Computed values

When ordered Cd0.25Hg0.25Zn0.5Te0.5Se0.5 (No. 6) is calculated with PBEsol (remark: doubtful: the gap is so narrow that the bands may be inverted), the harmonic average of the effective mass of holes over crystal directions is 0.087 mₑ.
When In substituting for Sn in ZnSnAsSb (I212121) (1 in 8) is calculated with HSE06, the theoretical E_gap (HOMO-LUMO) is 0.000 eV.
We ran optB86b-vdW on RuRhZnSn (No. 216) and found that its density of electronic states g(E) within roughly 0.4 eV on either side of the Fermi level is 0.364 states/eV per atom.
We ran r2SCAN+rVV10 on a (100)-oriented NiTaO4 surface (No. 109) (slab thickness = 9.8 Å) and found that its net magnetic moment μ is 0.17 μB per atom.